First-principles data

| Crystal | Symmetry | Functional | Volume [Å³/atom] |
|---|---|---|---|
| Fe19Si12O48 | P-1, no. 2 | r2SCAN+U | 11.0 |